Simulation summary

DFT-r2SCAN predicts that Mg₅Pt₆Sb [Immm] has a density of states at the Fermi energy including spin-orbit interaction of 0.25 per eV per atom. DFT-r2SCAN gives Pd₅Bi₆ [Immm] a n(Pd 4d) per atom summed over filled states of 9.4, a DOS-weighted average of E − EF over occupied Pd 4d states of -2.84 eV, a n(Bi 6s) per atom summed over filled states of 1.9, a DOS-weighted average of E − EF over occupied Bi 6s states of -10.76 eV, a n(Bi 6p) per atom summed over filled states of 3.0 and a DOS-weighted average of E − EF over occupied Bi 6p states of -3.35 eV. DFT-r2SCAN gives LaRhPdGa₂ [I-4m2] a L* value of 77, an a* coordinate in CIELAB color space of 2, a CIE 1976 b* coordinate of 4 and a chroma (C*ab) of 5. DFT-r2SCAN predicts that IrSbSe [Pca2₁] has an electric field gradient Vzz at Sb of 40.6 ×10²¹ V/m², an EFG asymmetry parameter η at the Sb site of 0.04, a size of the Sb NMR quadrupolar coupling CQ of 533 MHz, a highest NQR transition frequency for Sb of 160 MHz, an electric field gradient Vzz at Se of 4.62 ×10²¹ V/m² and an EFG asymmetry parameter η at the Se site of 0.36. r2SCAN+U+rVV10 predicts that VICl [C2/m] has an E_hull of 33 meV atom⁻¹, a calculated density of 4.17 g/cm3 and a SOC-corrected formation energy of -1.156 eV atom⁻¹. r2SCAN+rVV10 predicts that K2SrThTe4 [P2/m] has an electron DOS mass mde of 1.0 m₀, an effective density of states at the conduction band edge at 300 K of 2.6e+19 cm⁻³, an energy offset of the second conduction band from the first of 0.78 eV, an effective hole mass of 0.77 m₀, a hole density-of-states effective mass of 0.97 m₀ and a valence-band effective DOS at 300 K of 2.4e+19 cm⁻³. DFT-r2SCAN predicts that TiPd₃In₂ [Cmmm] has a bare conduction-electron plasma energy Ep of 3.32 eV, a minimum principal-axis bare plasma energy ħω_p,min of 2.36 eV, an energy of the lowest plasmon mode of 11.70 eV, a solar energy absorption of an opaque layer of 43 %, a luminous transmittance of a 10 nm thick film of 22 % and a hyperbolic spectral bandwidth Δ(ħω) of 0.00 eV. r2SCAN shifted to the HSE06 gap gives Yb₂O₂(SO₄) [C2/c] a n(589 nm) for E ⊥ bc of 1.79, a refractive index for 589 nm light polarised parallel to the c-axis of 1.89 and a real part of the refractive index for E ∥ b at 589 nm of 1.90.